{"compound": "(001) FePTe surface", "space_group": "P21/c, no. 14", "system": "t_film = 11.0 Å", "method": "HSE06", "theoretical band gap [eV]": 0.00}
{"compound": "orthorhombic CaVO3", "space_group": "Pnma", "method": "HISS", "theoretical band gap [eV]": 0.00}
{"compound": "RuCoGaGe", "space_group": "F-43m", "system": "(110) surface, 10.4 Å film", "method": "AM05", "theoretical band gap [eV]": 0.00}
{"compound": "Li2BaGeO4", "space_group": "I-42m", "system": "(100) surface, 5.4 Å film", "method": "HSE06", "theoretical band gap [eV]": 4.27}
{"compound": "Ba3SrSnS5", "space_group": "Cm, no. 8", "method": "PBEsol", "theoretical band gap [eV]": 1.56}
{"compound": "NiSbO4", "space_group": "I41md, no. 109", "method": "HISS", "remark": "doubtful", "theoretical band gap [eV]": 1.13}
{"compound": "(110) NiCu4Al5 surface", "space_group": "P4/mmm, no. 123", "system": "t_film = 8.3 Å", "method": "r²SCAN+rVV10", "theoretical band gap [eV]": 0.00}
{"compound": "(0001) Ir3Al4 surface", "space_group": "R-3m, no. 166", "system": "t_film = 13.5 Å", "method": "mBEEF", "theoretical band gap [eV]": 0.00}